Calculations on tetragonal Br4 Mg1 Rb2 [I4/mmm, tetragonal] with DFT-HSE06 yield a theoretical smallest valence-to-conduction band separation at the same k-point of 5.29 eV.